Simulation summary

| compound | system | theory | ΔE_mix vs. isostructural 2D NbSnPtS6 and 2D NbSnPtSe6 [meV atom⁻¹] |
|---|---|---|---|
| NbPtS4Se2Sn | 2D slab | PET-MAD-S 1.6 (machine-learned potential) | 8.744 |
| NbSnPtSe4S2 | sheet | PET-MAD-S 1.6 (machine-learned potential) | 3.506 |